Simulation summary

1. bixbyite indium oxide (Ia-3), hafnium–fluorine defect pair (Hf_In–F_i), charge +1, spin 1/2, on the In site with 6 O at a mean 2.19 Å, about C1 symmetry, nucleus: O with 4 In at 2.13 to 2.23 Å, 2.62 Å from the atom with the most spin: hybrid DFT (HSE06) (remark: a lower, rearranged state exists) isotropic ¹⁷O hyperfine constant A_iso -11.4 MHz, anisotropic part b of the ¹⁷O hyperfine interaction (A∥ = a_iso + 2b) -12.0 MHz, e²qQ/h for ¹⁷O -1.14 MHz, η_EFG 0.86, net unpaired spin inside the atomic Voronoi polyhedron 0.066 electrons, integrated s spin density inside the atomic PAW sphere 0.002 electrons
2. a bilayer of GaSe-type Ga2SeTe (Se-Ga-Ga-Te from the bottom) on GaSe-type Ga2SeTe (Te-Ga-Ga-Se from the bottom) in AbbA CbbC stacking, sites lettered from the bottom, anions in capitals: DFT-LDA (remark: not checked against measurements) calculated band gap 0.94 eV